individual Ru adatom on a one-atom-thick Ag overlayer lattice-matched to its Ru(0001) substrate by GGA-PBEsol (remark: the same calculation in r2SCAN+rVV10 missed its lab check on metal adatoms; the added element's arrangement is assumed) → E_ads (vs. isolated atom, negative = bound) -3.128 eV
Cu-doped Σ3(110) twist grain boundary in bcc molybdenum, A = 0.84 nm² per solute by RPBE (remark: the same calculation in r2SCAN missed its lab check) → min E_seg vs. substitutional solute in bulk Mo (E_seg < 0: segregation favored) -0.25 eV
surface-bound Al(CH3)ClI on aluminum-terminated Al3Ti(110) by r2SCAN+rVV10//rev-vdW-DF2 (remark: the same calculation in rev-vdW-DF2 missed its lab check on binding energies; some starts fell apart, so it may be short-lived) → Gibbs adsorption energy within the harmonic approximation at 200 °C and 10 Pa -0.63 eV, Gibbs adsorption energy within the harmonic approximation at 300 °C and 10 Pa -0.36 eV, Gibbs adsorption energy within the harmonic approximation at 400 °C and 10 Pa -0.09 eV
a-Si3N4 with 4.3 NH2/nm² and 4.3 NH/nm², reaction [C5H7O2]* + Hf(MeCp)2Me2 → Me* + [C5H7O2]Hf(MeCp)2Me (Hf(MeCp)2Me2 = dimethylbis(methylcyclopentadienyl)hafnium) at a full inhibitor layer of acetylacetone (enol) (bound by Hacac + NH2* → C5H7O2* + NH3; 3.4 per nm²), less one molecule per cell,, at a gas pressure of 10 Pa, in a 1.16 nm² simulation cell by transition-state theory on HSE06-D3(BJ)//r2SCAN+rVV10 (remark: not checked against measurements; from a constrained structure, not a true saddle; its edge-sharing tetrahedra may be unusually reactive; one patch of a glass that a learned potential made; the slab has a lower form; with estimated vibrations) → log10 of the rate constant from the adsorbed state in s⁻¹ at 250 °C -30.7
tetragonal Hf2Ge (I4/mcm), after r2SCAN structural relaxation by r2SCAN + SOC → vF (Fermi-surface average) 5.55 ×10⁵ m/s
the reaction HN(CH3)2* → CH3NHCH2* + H* on Ir(111) by harmonic transition-state theory on optB88-vdW//rev-vdW-DF2 (remark: the same calculation in rev-vdW-DF2 missed its lab check on barriers) → log10 of the forward rate constant in s⁻¹ at 200 °C 4.5, log10 of the forward rate constant in s⁻¹ at 300 °C 5.9, log10 of the forward rate constant in s⁻¹ at 400 °C 6.9, log₁₀(k_−1/s⁻¹), reverse step, per site with θ = 1 for each reacting adsorbate, T = 300 °C 3.6, log₁₀ of the surface reaction probability per collision from the gas phase at 300 °C 0.0
alpha-alumina (R-3c), tin substitutional on aluminum, charge 0, spin 1/2, about C3 symmetry, nucleus: Al with 6 O at 1.85 to 2.01 Å, 4.94 Å from the atom with the most spin, mean of 3 alike by HSE06 hybrid DFT (remark: this charge is never the stable one; the isotropic part lacks core polarization) → smallest-magnitude principal value of the ²⁷Al hyperfine tensor 3.54 MHz, aluminum-27 A-tensor principal value ranked second by magnitude 3.59 MHz, largest-magnitude principal component of A(²⁷Al) 4.26 MHz
intermediate in the aqueous oxidation of the Si-H bond of Si(OH)-H on an edge of a ten-atom cage cut from silicon and capped with H, as on a (100) face (a cluster model of silicon) by H2O2, 3 further explicit waters, etchant at 1 mol/L, multistep oxidation; at this point: adduct by B3LYP-D4/C-PCM → r(Si–H_leaving) 1.543 Å